When the band of the bend of OH bonded to two Al and Hf (mixed with the bend of OH bonded to two Al; the 2nd highest in wavenumber of 3 such; 2 modes per cell) at the reacting site after the step O-H* + Hf(OMe)4 → O-Hf(OMe)3* + MeOH on α-Al₂O₃(0001) (hydroxylated, bridging OH: 15.3 nm⁻²) (1.4 nm² surface cell) is calculated with DFT-PBEsol (remark: such values missed their lab check in r2SCAN+rVV10; the product may have lower forms), the intensity-weighted mean harmonic frequency is 889 cm^-1.

We ran harmonic transition-state theory on RPBE//rev-vdW-DF2 on the reaction Si₃H₈* + I* → SiH₃SiH₂SiH₂* + HI* on Si-terminated NbSi₂(101̄2) (remark: no saddle was found on the path) and found that its base-10 logarithm of the per-site forward rate constant in s⁻¹ at 200 °C and unit coverages is -0.6, its base-10 logarithm of the per-site forward rate constant in s⁻¹ at 300 °C and unit coverages is 2.2, its base-10 logarithm of the per-site forward rate constant in s⁻¹ at 400 °C and unit coverages is 4.1 and its log₁₀(k_−1/s⁻¹), reverse step, per site with θ = 1 for each reacting adsorbate, T = 300 °C is 9.1.

We ran optB88-vdW//r²SCAN+rVV10 on the reaction aniline → NHPh* + H* (by N-H scission, opening one of the surface's Si-O bonds) on α-cristobalite SiO₂(101) (Si-H coverage 4.9 nm⁻²) (surface cell area 1.63 nm²) (remark: not checked against measurements) and found that its reaction energy to the adsorbed products, relative to the separated reactants is 0.91 eV.

When interstitial F next to interstitial H in monoclinic ZrO2 [P21/c] (charge +1, spin 1/2, about C1 symmetry, nucleus: Zr with 7 O at 2.07 to 2.24 Å, 2.19 Å from the atom with the most spin) is calculated with DD-PBE0 on HSE06 geometries (remark: the isotropic part is numerically unsure by about 3 MHz; the isotropic part lacks core polarization), the isotropic hyperfine parameter a for zirconium-91 is 9.78 MHz.

When the gas-phase dissociative electron attachment e⁻ + GaH2(NHMe) → GaH2 + NHMe⁻ is calculated with CCSD(T)//ωB97X-D3(BJ) (remark: not checked against measurements), the thermochemical threshold at 0 K is 3.34 eV.

We ran transition-state theory on rev-vdW-DF2//r²SCAN+rVV10 on bis(acetylacetonato)dioxomolybdenum adsorbed on a full inhibitor layer of butanethiol (bound by BuSH → C4H9S* + ½ H2; 5.9 per nm²), less one molecule per cell, on bare molybdenum(110) (1.54 nm² surface unit cell, gas-phase pressure of 10 Pa) (remark: not checked against measurements; with estimated vibrations) and found that its log10 of the equilibrium fractional coverage by the intact molecule at 250 °C, ignoring reactions is -9.1.

We ran r²SCAN with HSE06 band edges on the Cr interstitial (Crᵢ) in beta-molybdenum disilicide [P6₂22, #180] (remark: an unsure finite-size correction; a lower state may be missing; less sure for a partly filled d or f shell; a charge may not be stable; this method missed its lab check) and found that its charge-state transition level (-1/-2) referenced to the VBM is 0.31 eV and its charge-state transition level (-1/-2) under the CBM is 0.22 eV.

When antipolar orthorhombic (Pbca) ZrO2 with Al on 6.25% of the cation sites, Sc on 6.25% of the cation sites and compensating vacancies on 3.12% of the O sites (stress-free, one quasi-random Zr28Al2Sc2O62 cell) is calculated with r²SCAN+rVV10, the volume per cation site is 33.17 Å³.

We ran ωB97M-V/SMD//B3LYP-D4 on the aqueous cleavage of the Si-O bond of Si(OH)F2-OSiH3 (a cluster model of SiO2) by OH⁻ with N(CH3)4⁺ (3 further explicit waters, etchant at 1 mol/L, its parts already together, associative path) (remark: this method missed its lab check; the change with temperature is unreliable) and found that its free energy of activation ΔG_act (80 °C, max. rise from reactants or any prior minimum) is 60.0 kJ/mol and its log10 of the Eyring rate constant per bond (s⁻¹) at 80 °C and 1 M preassociated etchant is 4.0.

When the magnesium–sulfur neutral-atom pair in isolation (lowest electronic state found, classical scattering, repulsive part of the potential, vs. center-of-mass energy) is calculated with scalar-relativistic r²SCAN (remark: not checked against measurements), the elastic momentum-transfer cross section Q_m at 100 eV is 2.67 Å², the elastic momentum-transfer cross section Q_m at 300 eV is 1.43 Å², the elastic momentum-transfer cross section Q_m at 1000 eV is 0.663 Å² and the elastic momentum-transfer cross section Q_m at 3000 eV is 0.263 Å².

We ran PBE0-D3(BJ)//ωB97X-D3(BJ) on the gas-phase dissociative ionization e⁻ + Si(CH2Ph)Cl3 → SiCl3⁺ + CH2Ph + 2 e⁻ (remark: not checked against measurements) and found that its thermochemical threshold at 0 K is 11.26 eV.

When single V atom on free-standing ML 1H-WSe₂ with one empty Se column (TS for passing through the sheet) is calculated with r²SCAN+rVV10, the out-of-plane distance from the centre plane of the sheet is 0.49 Å, the Bader charge on the V atom is 0.58 e, the local magnetic moment on the V atom from Hirshfeld partitioning is 0.24 μB, the total spin moment M_tot is 1 μB, the nearest-neighbour V–W distance is 2.21 Å and the nearest-neighbour V–Se distance is 2.65 Å.

We ran harmonic transition-state theory on rev-vdW-DF2 on *TaI₂ → *TaI + *I on Al₃Ta(110) (Al-terminated) (remark: this method missed its lab check on barriers) and found that its log10 k_f(200 °C) in s⁻¹ is 4.9, its log10 k_f(300 °C) in s⁻¹ is 6.2, its log10 k_f(400 °C) in s⁻¹ is 7.1 and its log₁₀(k_−1/s⁻¹), reverse step, per site with θ = 1 for each reacting adsorbate, T = 300 °C is 10.7.

We ran r²SCAN+rVV10//rev-vdW-DF2 on HCl* dissociation to Cl* and H* on the Co(0001) surface (remark: the same calculation in rev-vdW-DF2 missed its lab check; the path may rise further; only an estimate, as no saddle converged) and found that its activation energy (E_a) relative to the adsorbed reactant state is 0.11 eV and its E_a,app (from the gas-phase reactant) is -0.18 eV.

When an O atom (bonded to 1 In and 3 Zn at 1.95 to 2.17 Å) in amorphous In-Ga-Zn oxide (In:Ga:Zn = 2:1:2) (defect-free, quenched sample 3) is calculated with LAK on r²SCAN geometries (remark: such values missed their lab check; a learned potential made the glass), the ¹⁷O quadrupolar coupling constant C_Q is 1.06 MHz.

We ran r²SCAN+rVV10//rev-vdW-DF2 on the elementary step CH₃C(C)CH* → CH₃CC* + CH* on Al-terminated γ-phase TiAl(110) (remark: not checked against measurements; the slab's lower magnetic state isn't used) and found that its ΔE_r (each adsorbed species calculated separately) is -0.48 eV.